Calculations on CH3CHO(ads) on CoSi2(111) with Si termination with rev-vdW-DF2 yield a vibrational zero-point energy change accompanying adsorption of 0.07 eV, a total net Bader charge summed over the adsorbate atoms of -1.26 e, a ΔΦ_ads at an area of 1.12 nm² per adsorbate of -0.45 eV and an ω_max of the adsorbate (harmonic) of 3008 cm-1. With rev-vdW-DF2, we obtain for SiH3N(CH3)2 adsorbed on the Si-terminated (10-11) surface of hexagonal MoSi2 a vibrational zero-point energy change accompanying adsorption of 0.05 eV, a total net Bader charge summed over the adsorbate atoms of 0.02 e, a ΔΦ_ads at an area of 1.07 nm² per adsorbate of -1.12 eV and an ω_max of the adsorbate (harmonic) of 3020 cm-1. With rev-vdW-DF2, we obtain for HF adsorbed on the Co(0001) surface a vibrational zero-point energy change accompanying adsorption of 0.01 eV, a total net Bader charge summed over the adsorbate atoms of -0.09 e, a ΔΦ_ads at an area of 0.85 nm² per adsorbate of 0.73 eV and an ω_max of the adsorbate (harmonic) of 3525 cm-1. Calculations on SiH2F2(ads) on Mo3Si(110) with Si termination with rev-vdW-DF2 yield a vibrational zero-point energy change accompanying adsorption of 0 eV, a total net Bader charge summed over the adsorbate atoms of -0.49 e, a ΔΦ_ads at an area of 1.35 nm² per adsorbate of 0.42 eV and an ω_max of the adsorbate (harmonic) of 1574 cm-1.